Calculated properties

Q: What does r2SCAN on HSE06 geometries give for Si-site Be paired with Si-site B in 4H-SiC in P6₃mc (4H polytype, charge 0, spin 1/2, on the hexagonal site of Si and the hexagonal site of Si, about C1 symmetry, nucleus: Si with 4 C at 1.86 to 1.90 Å, 1.86 Å from the atom with the most spin) (remark: the cell is far too small for this state; the isotropic part lacks core polarization)?
A: The ²⁹Si isotropic hyperfine coupling constant is 7.86 MHz and the anisotropic ²⁹Si hyperfine constant b (A∥ = a + 2b) is -0.14 MHz.

Q: What does PBEsol on HSE06 geometries give for substitutional Te paired with substitutional Ge in diamond cubic Si in Fd-3m (charge +1, spin 1/2, about C3v symmetry, nucleus: Si with 4 Si at 2.35 to 2.36 Å, 3.61 Å from the atom with the most spin, mean of 3 alike) (remark: probably depends on the cell's size; sensitive to the k-mesh; the isotropic part lacks core polarization)?
A: The ²⁹Si isotropic hyperfine coupling constant is -4.50 MHz and the anisotropic ²⁹Si hyperfine constant b (A∥ = a + 2b) is 0.14 MHz.